{"compound": "In2 adsorbed on single-layer 1T-HfS2", "system": "before reaction with the surface", "method": "r²SCAN+rVV10", "remark": "this method missed its lab check", "energy change on going from the flat-lying to the heaped or upright form [eV]": 1.30}